1. reaction Rh(EtCp)(chd)* → Rh(cyclo[C(CHCH3)CHCHCHCH])(chd)* + H* on Rh(211) precovered with 7.9 O per nm², 1.78 nm² cell, chd: 1,3-cyclohexadiene: optB88-vdW//rev-vdW-DF2 (remark: the same calculation in rev-vdW-DF2 missed its lab check on clean surfaces' barriers; the layer rearranges into a higher form than its reference, and a lower one may exist; an adsorbate's ring lies on the surface, and has nearly left its metal) activation barrier from the adsorbed reactant 0.85 eV
2. monoclinic ZrO2 (P21/c), As on O's site, on the O site with 3 Zr neighbours at a mean 2.09 Å, net spin 0 μB at charge +3 and 1 μB at charge +2, in a metastable form at charge +3: HISS (remark: it has rearranged away from the named sites; one charge is never the lowest (negative U); such barriers missed their lab check, and real ones can be far lower) classical capture barrier from the configuration-coordinate curves (electron capture at charge +3) 0.75 eV, Marcus capture barrier (electron capture at charge +3) 0.14 eV